Computed values

Formula & Symmetry & Case & Functional & Dangling-bond density of the as-cut surface [per nm²] & Longitudinal stiffness coefficient C$_{nnnn}$ along the plane normal n [GPa] \\
\hline
CSi & P6$_3$mc & (10$\bar{1}$0) cleavage, wurtzite-type, cleavage plane between layers spaced 1.77 Å apart, exposing silicon and carbon on each face & r2SCAN & 12.9 & 536 \\
InAs (indium arsenide) & F$\bar{4}$3m & (100) cleavage, cleaved between atomic layers 1.53 Å apart, one surface In-terminated and the other As-terminated & r2SCAN & 10.7 & 82 \\
BeTe (beryllium telluride) & F$\bar{4}$3m & (100) cleavage, cleaved between atomic layers 1.42 Å apart, one surface Be-terminated and the other Te-terminated & r2SCAN & 12.5 & 101 \\